When CsCl-type LuHg (Pm-3m) is calculated with DFT-PBE, the electronic density of states near the Fermi level (within about 0.2 eV) is 0.659 states/eV per atom and the average band velocity magnitude at E_F is 5.590 10⁵ m/s. We ran PW91 on NbTi3N4 (P4/mmm) and found that its electronic density of states near the Fermi level (within about 0.2 eV) is 0.425 states/eV per atom. When CsCl-type AlCo (ε_biax = +1.5% in the (111) plane) is calculated with BLYP, the electronic density of states near the Fermi level (within about 0.2 eV) is 0.503 states/eV per atom, the average band velocity magnitude at E_F is 2.911 10⁵ m/s, the Drude ħω_p (rms average over x, y and z) is 3.933 eV, the intraband plasma frequency ω_p (E ∥ ab) is 3.932 eV, the c-axis Drude plasma frequency is 3.935 eV and the direction-averaged resistivity scaling figure of merit (ρ_0λ) is 17.03 10⁻¹⁶ Ω m². When Nb2TaVC4 (I-4m2) is calculated with DFT-PBEsol, the electronic density of states near the Fermi level (within about 0.2 eV) is 0.432 states/eV per atom, the Hill shear modulus is 215.4 GPa, the aggregate Young's modulus Y (VRH) is 528.9 GPa, the C11 is 710.8 GPa, the C12 is 131.6 GPa and the C13 is 131.0 GPa.